First-principles data

formula & theory & remark & result \\
\hline
amorphous gallium-arsenic-selenium (14 at.% Ga, 26 at.% As and 60 at.% Se) & r²SCAN+rVV10 & a learned potential made the glass & mass density ρ$_{m}$ 4.536 g/cc; Young's modulus of elasticity 20.2 GPa; mean coordination 2.66; mean bond length 2.424 Å; ΔE$_{f}$ -0.222 eV per atom \\
a-Zr$_{14}$Hf$_{10.7}$Si$_{8.7}$O$_{66.7}$ & r²SCAN with HSE06's shift & a learned potential made the glass & theoretical Tauc-plot optical bandgap 5.45 eV; RI at 633 nm 1.982 \\
amorphous germanium-arsenic-selenium (17 at.% Ge, 22 at.% As and 61 at.% Se) & r²SCAN with HSE06's shift & a learned potential made the glass & RI at 1550 nm 2.673 \\
amorphous Sn64Zr25Ga11 oxide & r²SCAN+rVV10 & a learned potential made the glass & mass density ρ$_{m}$ 6.099 g/cc; Young's modulus of elasticity 125 GPa; mean coordination of the cations 5.91; mean bond length 2.072 Å; ΔE$_{f}$ -2.22 eV per atom \\
a-Ta$_{16}$Si$_{9.8}$Hf$_{4.9}$O$_{69.3}$ & r²SCAN with HSE06's shift & a learned potential made the glass & theoretical Tauc-plot optical bandgap 4.97 eV; RI at 633 nm 1.870 \\
a-Si$_{28.8}$P$_{3.9}$O$_{67.3}$ & r²SCAN+rVV10 & a learned potential made the glass & mass density ρ$_{m}$ 2.321 g/cc; Young's modulus of elasticity 68.8 GPa; mean coordination of the cations 4.01; mean bond length 1.611 Å; ΔE$_{f}$ -2.88 eV per atom \\
a-Al$_{22.6}$Ti$_{8.5}$Hf$_{5.9}$O$_{62.9}$ & r²SCAN+rVV10 & a learned potential made the glass & mass density ρ$_{m}$ 4.644 g/cc; Young's modulus of elasticity 145 GPa; mean coordination of the cations 5.20; mean bond length 1.903 Å; ΔE$_{f}$ -3.32 eV per atom \\
amorphous germanium-antimony-selenium (28 at.% Ge, 18 at.% Sb and 54 at.% Se) & r²SCAN with HSE06's shift & a learned potential made the glass; this method failed a lab check: Tauc gap, between like materials & theoretical Tauc-plot optical bandgap 1.09 eV \\
amorphous germanium-antimony-tellurium-selenium (44 at.% Ge, 14 at.% Sb, 24 at.% Te and 18 at.% Se) & r²SCAN with HSE06's shift & a learned potential made the glass; this method failed a lab check: Tauc gap, between like materials & theoretical Tauc-plot optical bandgap 0.380 eV \\
amorphous Zr46Hf27Ti27 oxide & r²SCAN+rVV10 & a learned potential made the glass & mass density ρ$_{m}$ 6.159 g/cc; Young's modulus of elasticity 136 GPa; mean coordination of the cations 6.30; mean bond length 2.079 Å; ΔE$_{f}$ -3.58 eV per atom \\
amorphous Sb28Ge16Se29Te27 & r²SCAN+rVV10 & a learned potential made the glass & mass density ρ$_{m}$ 5.393 g/cc; Young's modulus of elasticity 22.0 GPa; mean coordination 2.72; mean bond length 2.704 Å; ΔE$_{f}$ -0.0749 eV per atom \\
a-Ti$_{10}$Ge$_{9.7}$Nb$_{8.2}$Ta$_{3.5}$O$_{68.6}$ & r²SCAN+rVV10 & a learned potential made the glass & mass density ρ$_{m}$ 4.634 g/cc; Young's modulus of elasticity 87.9 GPa; mean coordination of the cations 5.11; mean bond length 1.888 Å; ΔE$_{f}$ -2.66 eV per atom \\
a-Al$_{19.7}$Ca$_{15.9}$Si$_{6.3}$O$_{58.1}$ & DFT (r2SCAN) & a learned potential made the glass & low-frequency dielectric constant 9.42 \\
a-Ta$_{22.2}$Hf$_{3}$Zr$_{2.4}$Ti$_{2.1}$O$_{70.4}$ & r²SCAN with HSE06's shift & a learned potential made the glass & theoretical Tauc-plot optical bandgap 4.60 eV; RI at 633 nm 2.122 \\
a-Si$_{26.2}$Al$_{9.7}$O$_{58.3}$N$_{5.8}$ & DFT (r2SCAN) & a learned potential made the glass & low-frequency dielectric constant 4.81 \\
a-ITZO (In:Sn:Zn = 80:15:5) & r²SCAN+rVV10 & a learned potential made the glass & mass density ρ$_{m}$ 6.889 g/cc; Young's modulus of elasticity 115 GPa; mean coordination of the cations 5.70; mean bond length 2.148 Å; ΔE$_{f}$ -1.78 eV per atom \\
silicon calcium aluminum zinc oxide glass (Si0.64Ca0.24Al0.07Zn0.05O1.675) & DFT (r2SCAN) & a learned potential made the glass & low-frequency dielectric constant 6.40 \\
a-Si$_{27.5}$K$_{11.8}$O$_{60.8}$ & r²SCAN+rVV10 & a learned potential made the glass & mass density ρ$_{m}$ 2.267 g/cc; Young's modulus of elasticity 41.1 GPa; mean coordination of the cations 4.83; mean bond length 2.169 Å; ΔE$_{f}$ -2.84 eV per atom \\
a-Si$_{23.5}$La$_{4.1}$Al$_{3.4}$P$_{3.1}$O$_{65.9}$ & r²SCAN+rVV10 & a learned potential made the glass & mass density ρ$_{m}$ 2.812 g/cc; Young's modulus of elasticity 63.5 GPa; mean coordination of the cations 4.33; mean bond length 1.789 Å; ΔE$_{f}$ -3.03 eV per atom \\
amorphous Hf52Ba32Al16 oxide & r²SCAN with HSE06's shift & a learned potential made the glass & theoretical Tauc-plot optical bandgap 5.56 eV; RI at 633 nm 1.896 \\
a-Ge$_{16.7}$Si$_{16.7}$O$_{66.7}$ & r²SCAN+rVV10 & a learned potential made the glass & mass density ρ$_{m}$ 2.931 g/cc; Young's modulus of elasticity 55.8 GPa; mean coordination of the cations 4.02; mean bond length 1.685 Å; ΔE$_{f}$ -2.34 eV per atom \\
molybdenum-titanium-nickel metallic glass (74 at.% Mo, 17 at.% Ti and 9 at.% Ni) & DFT (r2SCAN) & a learned potential made the glass & mass density ρ$_{m}$ 8.953 g/cc; mean coordination 12.8; mean bond length 2.848 Å; ΔE$_{f}$ 0.199 eV per atom \\
a-Hf$_{16.2}$Ge$_{8.8}$Nb$_{5.2}$Si$_{2.3}$O$_{67.5}$ & DFT (r2SCAN) & a learned potential made the glass & low-frequency dielectric constant 14.2 \\
a-Hf$_{17.9}$Y$_{9}$Al$_{6.1}$Si$_{2.9}$O$_{64.2}$ & DFT (r2SCAN) & a learned potential made the glass & low-frequency dielectric constant 15.8 \\
amorphous Ge30Te70 & r²SCAN with HSE06's shift & a learned potential made the glass & RI at 1550 nm 4.434 \\
amorphous Si90Ge10 oxide & r²SCAN+rVV10 & a learned potential made the glass & mass density ρ$_{m}$ 2.357 g/cc; Young's modulus of elasticity 67.3 GPa; mean coordination of the cations 4.00; mean bond length 1.634 Å; ΔE$_{f}$ -2.84 eV per atom \\
amorphous germanium-antimony-selenium (24 at.% Ge, 12 at.% Sb and 64 at.% Se) & a learned potential & - & ρ$_{mass}$ 4.379 g/cc; number density n 31.93 atoms/nm³; mean coordination number ⟨r⟩ 2.645 \\
amorphous gallium-silicon-tellurium (10 at.% Ga, 8 at.% Si and 82 at.% Te) & hybrid DFT (HSE06) & a learned potential made the glass & theoretical band gap excluding tail states 1.30 eV \\
a-Hf$_{11.8}$Zr$_{11.4}$Y$_{7.6}$Ti$_{3.8}$O$_{65.4}$ & r²SCAN+rVV10 & a learned potential made the glass & mass density ρ$_{m}$ 6.577 g/cc; Young's modulus of elasticity 134 GPa; mean coordination of the cations 6.38; mean bond length 2.147 Å; ΔE$_{f}$ -3.70 eV per atom \\
a-IGZO (Zn:In:Ga = 49:35:16) & r²SCAN with HSE06's shift & a learned potential made the glass & RI at 633 nm 2.101 \\
amorphous La72Hf11Ta10Y7 oxide & r²SCAN+rVV10 & a learned potential made the glass & mass density ρ$_{m}$ 6.787 g/cc; Young's modulus of elasticity 90.8 GPa; mean coordination of the cations 6.54; mean bond length 2.382 Å; ΔE$_{f}$ -3.67 eV per atom \\
amorphous germanium-tellurium-selenium (20 at.% Ge, 36 at.% Te and 44 at.% Se) & r²SCAN+rVV10 & a learned potential made the glass & mass density ρ$_{m}$ 4.789 g/cc; Young's modulus of elasticity 16.1 GPa; mean coordination 2.43; mean bond length 2.511 Å; ΔE$_{f}$ -0.0689 eV per atom \\